crystal, symmetry, system, method, remark, result
Hf3Zr3CoIn2, P-62m, -, BEEF-vdW, -, theoretical band gap 0.00 eV
tetragonal Mg3Y2 intermetallic, P4/mmm, -, DFT-PBEsol, -, formation energy -0.08 eV/atom
trigonal SrSiV2O8, P-3, -, DFT-HSE06, -, theoretical smallest direct gap 4.666 eV
monoclinic vanadium tin oxide V3SnO8, P2, "Ta dopant on a vanadium site (Ta_{V}) (site 2 of 3), 1 in 6", DFT-r2SCAN, -, substitution energy -1.82 eV
RhZn2Ga, P63/mmc, "(0001) surface, 4.0 Å film", HSE12s, doubtful, density of states within about 0.2 eV of the Fermi level 0.471 states/eV per atom
orthorhombic Si2CSn(100) surface, Fmm2, 9.2 Å film, DFT (LDA), -, electron affinity 4.39 eV
monoclinic barium strontium oxide BaSr5O6, C2/m, -, rigid-ion Morse (force field), -, lowest optical phonon at the zone centre (negative if imaginary) 100.7 cm⁻¹
orthorhombic ruthenium palladium oxide RuPdO4, Cmmm, -, DFT-r2SCAN, -, density of states within about 0.2 eV of the Fermi level 0.595 states/eV per atom
L12 Pt3Sn, Pm-3m, "Sb substituting for Sn, 1 in 8", DFT-r2SCAN, -, substitution energy 1.00 eV
hexagonal LaAg3In2 intermetallic, P6_3/mmc, "(10-10) facet, 8.3 Å film", DFT-HSE06, -, work function 3.98 eV
tetragonal strontium niobium oxide SrNb5O8, P4/m, -, DFT-r2SCAN, -, lattice constant a 6.566 Å; lattice constant c 4.105 Å
tetragonal NaCuZnSnS4, I-4, -, DFT-PBEsol, -, theoretical band gap 0.48 eV
ScNiAl4, P21/m, -, MACE-MPA-0 (machine-learned potential), -, shear modulus (Hill average) 52.79 GPa; Young's modulus (Hill average) 134.5 GPa; Poisson's ratio (Hill average) 0.274; longitudinal speed of sound in a polycrystal 6.859 km/s; transverse speed of sound in a polycrystal 3.829 km/s; elastic Debye temperature 500.9 K
rhombohedral Co2AgSn4 intermetallic, R-3m, "(10-11) facet, 7.1 Å film", DFT (LDA), -, density of states within about 0.2 eV of the Fermi level 0.713 states/eV per atom
monoclinic Lu2Ge2O7 (lutetium digermanate), C2/m, -, CAM-B3LYP, -, theoretical widest gap near the Fermi level 8.899 eV; theoretical gap between filled and empty levels 8.899 eV
Sc4Rh2Ga, R-3m, -, HISS, -, density of states within about 0.2 eV of the Fermi level 0.368 states/eV per atom